Crystal & Space group & Method & Hill-averaged shear modulus G$_{H}$ [GPa] & VRH-averaged elastic modulus E [GPa] & C11 [GPa] & C12 [GPa] & C13 [GPa] & C33 [GPa] \\
\hline
LaAgSb2 & P4/nmm & PET-OMAD-S (machine-learned potential) & 28.71 & 75.30 & 108.9 & 58.19 & 44.67 & 90.94 \\
ordered In$_{0.75}$Ga$_{0.25}$As & P$\bar{4}$m2 & PET-OMAD-S (machine-learned potential) & 25.61 & 66.26 & 92.73 & 23.44 & 43.36 & 76.34 \\